DFT results

BaPt2Ag2Au (space group Cccm, orthorhombic) / r2SCAN / E_f: -0.39 eV/atom
IrRuO4 (space group P21/c), 1 + 1 superlattice / optB88-vdW (remark: doubtful: it includes the strain energy of another functional's geometry) / E_f: -1.21 eV/atom
KInSb (space group C2/m, monoclinic) / TPSS (remark: doubtful: it includes the strain energy of another functional's geometry) / E_f: -0.35 eV/atom
YBiO3 (space group P3m1, trigonal), 1:1 superlattice / HSE06 / E_f: -2.38 eV/atom
LaZrP2 (space group R-3m, rhombohedral) / SG4 / E_f: -1.51 eV/atom
V6GaNi (space group P-4m2, tetragonal), 2:2 superlattice / r2SCAN (remark: doubtful: the cells may be in different spin or electronic states, so their differences needn't come from the stated change) / E_f: -0.20 eV/atom
HgIn2S4 (space group I-4, tetragonal) / PBEsol / E_f: -0.46 eV/atom
HfGaSn2 (space group I4/mmm, tetragonal) / OFR2 (remark: doubtful: it includes the strain energy of another functional's geometry) / E_f: -0.08 eV/atom
HfTaO4 (space group P2/m, monoclinic) / RPA@r²SCAN / E_f: -2.88 eV/atom
SbP5 (space group Cm, monoclinic) / PBEsol / E_f: 0.06 eV/atom
TiNi2Ge2 (space group I4/mmm) / RPA@r²SCAN / E_f: -0.34 eV/atom
PdNiGe (space group P4/nmm, tetragonal) / PET-OMat-S (machine-learned potential) / E_f: -0.46 eV/atom